Calculated properties

With r²SCAN+rVV10, we obtain for Fr2LiBiBr6 (Fm-3m) a distance to the next valence band of 0.15 eV.